Calculations on Ba2NbOS3 [Immm] with r²SCAN yield a net magnetic moment of 0.00 μB per atom.